Simulation summary

Within DD-PBE0 on HSE06 geometries, B_Al–N_i in aluminum nitride (charge +2, spin 1/2, about Cs symmetry, nucleus: N with 1 N at 1.40 Å and 3 Al at 1.90 to 2.09 Å, 1.4 Å from the atom with the most spin) is found to have an isotropic hyperfine parameter A_iso of ¹⁴N of 1.75 MHz, a ¹⁴N anisotropic hyperfine constant b (A∥ = a + 2b) of 8.09 MHz, a ¹⁴N nuclear quadrupole coupling constant of 5.28 MHz and a N↑ − N↓ in the atom's Voronoi cell of 0.140 electrons.